Calculated properties

According to r2SCAN meta-GGA, Cl_O in amorphous In-Ga-Zn-O (In:Ga:Zn = 1:1:2) (O site originally coordinated by two Zn (1.94, 2.00 Å), In (2.12 Å) and Ga (2.14 Å), EF at the CBM, referenced to ½Cl2 and ½O2) (remark: a learned potential made the glass; not checked against measurements; one site in one model) has a formation energy (charge +1) of 1.74 eV.

At the optB88-vdW//rev-vdW-DF2 level, Mo(PF3)3(ads) on Mo(110) (remark: the same calculation in rev-vdW-DF2 missed its lab check) shows a formation energy (against Mo(s), HF(g), PH3(g) and H2(g)) of -7.90 eV.

According to r2SCAN meta-GGA, F_i in a-In-Ga-O (In:Ga = 1:1) (fluoride site in the -1 state, F bound to 2 Ga (1.99, 2.07 Å), EF at the CB edge, ref. ½F2) (remark: a learned potential made the glass; not checked against measurements; one site in one model) has a formation energy (charge -1) of -3.25 eV.

At the rev-vdW-DF2 level, W(CH2)(CH3)5 adsorbed on the Si-terminated (112) surface of tetragonal WSi2 (remark: this method missed its lab check; some starts fell apart, so it may be short-lived) shows a formation energy (against W(s), CH4(g) and H2(g)) of 6.12 eV.

According to DD-PBE0, O_i in a-In-Zn-O (In:Zn = 2:1) (averaged over sites, EF = CBM, ½O2 reference) (remark: a learned potential made the glass; not checked against measurements, and a related check on crystals missed) has a formation energy (charge 0) of 0.76 eV and a formation energy (charge -2) of -0.91 eV.

According to rev-vdW-DF2, N adatom on Si-terminated Mo5Si3(110) (remark: this method missed its lab check) has a formation energy (against NH3(g) and H2(g)) of -0.14 eV.

At the rev-vdW-DF2 level, CH3C(CH2)NH adsorbed on Ni/Si-terminated NiSi(111) (remark: this method missed its lab check) shows a formation energy (against CH4(g), NH3(g) and H2(g)) of 1.20 eV.

According to rev-vdW-DF2, Co(CH2CHCH)(CO)3(ads) on Co(0001) (remark: this method missed its lab check) has a formation energy (against Co(s), CH4(g), H2O(g) and H2(g)) of 6.53 eV.